Simulation summary

Calculations on a ThCu2P2(0001) (P-3m1)/InP(111)B (F-43m) heterostructure with r2SCAN+rVV10 with HSE06 band edges yield a valence band offset of ThCu2P2 with respect to InP of 0.464 eV and a conduction band offset of ThCu2P2 with respect to InP of -0.568 eV.
With r2SCAN+rVV10, we obtain for PbSe(110) (Fm-3m)/Rb3AuO(110) (Pm-3m) a work of separation (WoS) of 0.705 J m⁻², a shortest film–substrate distance of 2.08 Å and an interface dipole barrier of 2.56 eV.
With r2SCAN+rVV10, we obtain for AlGa3N4(010) (Cm) [wurtzite (11-20)]/Cu3VS4(100) (P-43m) a shortest film–substrate distance of 1.89 Å.
With r2SCAN+rVV10, we obtain for 1L-Ca(OH)2/1L-PtSeS an interlayer binding energy per unit area of 12.7 meV Å⁻², a separation between the two sheets of 2.29 Å and an interfacial dipole step ΔV of -0.292 eV.